Simulation summary

Task: estimate the DFT-r2SCAN result for InGa2BP4 in Amm2.
Answer: volume 19.3 Å³ per atom

Task: estimate the DFT-r2SCAN result for trigonal Al5InP2As4 in P3m1, #156.
Answer: unit cell dimension a 4.012 Å and c 19.71 Å

Q: What does DFT (LDA) give for monoclinic ZnHg4CdS6 in Cm, #8?
A: The computed E_gap is 0.00 eV.

Task: estimate the SCAN+rVV10 result for the (11-20) surface plane of hexagonal LuTeH in P-6m2, #187 (t_film = 7.7 Å).
Answer: VBM depth below vacuum 5.19 eV

Q: What does MVS give for orthorhombic VIn2O5 in Cmcm, #63?
A: The mean density of states in a window of roughly ±0.4 eV centred on E_F is 0.308 states/eV per atom, the spin polarization near the Fermi level is 99.90 % and the max. atomic spin moment m_s is 0.986 Bohr magnetons.

Task: estimate the HISS result for a vanadium dopant on a niobium site (next to 12 Cr, 3 Nb and 1 W) in trigonal Cr8WNb3 in P3m1, #156 (on 1 of 9 sublattice sites) (remark: doubtful: the cells may differ in a second way, such as a distortion that only some of them made, so their differences needn't come from the stated change).
Answer: mean density of states in a window of roughly ±0.4 eV centred on E_F 0.574 states/eV per atom

Task: estimate the DFT-r2SCAN result for a neutral As vacancy in Nb6FeAs2 in P31m (27-atom cell).
Answer: mean density of states in a window of roughly ±0.4 eV centred on E_F 0.670 states/eV per atom

Task: estimate the v2-sregTM result for the (100) surface plane of orthorhombic AgW in Cmme, #67 (t_film = 9.4 Å).
Answer: mean density of states in a window of roughly ±0.2 eV centred on E_F 0.589 states/eV per atom

Q: What does DFT-r2SCAN give for the (100) surface plane of orthorhombic Ga3In2AsSb4 in Imm2, #44 (t_film = 6.6 Å)?
A: The surface formation energy is 0.53 J/m^2.

Task: estimate the DFT-PBEsol result for a neutral scandium-site vacancy (VSc) (12-fold site) in tetragonal In2AgSc3 in P4/mmm, #123 (supercell of 24 atoms).
Answer: mean density of states in a window of roughly ±0.4 eV centred on E_F 0.874 states/eV per atom

Task: estimate the DFT-PBEsol result for a thin (010)-oriented layer of PtZr2Ge (thickness t ≈ 8 Å (ordered-cell indices), Pd substitution at the outermost Pt sites).
Answer: average distance from each atom to its closest neighbor 2.636 Å, distance between the outermost atomic planes 6.149 Å and substituent–host NN distance in the slab 2.663 Å

Task: estimate the DFT-HSE06 result for cubic Ce4S5O3 in P-43m, #215.
Answer: E_f -2.24 eV per atom